DFT results

With transition-state theory on rev-vdW-DF2//r²SCAN+rVV10, we obtain for the reaction O-WF4(OH)* + H2O → O-WF3(OH)2* + HF (co-reactant's ligand exchange; following O-H* + WF6 → O-WF5* + HF and then O-WF5* + H2O → O-WF4(OH)* + HF; the grafted W is bonded to one O of the surface) on (101) face of α-cristobalite (SiO2) bearing 4.9 single silanols (≡Si–OH) per square nanometre (1.63 nm² supercell) (remark: r2SCAN+rVV10 missed its lab check on barriers) a log10 of the rate constant (s⁻¹) for reaction from the adsorbed state at 300 °C of 2.1 and a log10 of the rate constant (s⁻¹) for reaction from the adsorbed state at 400 °C of 3.7.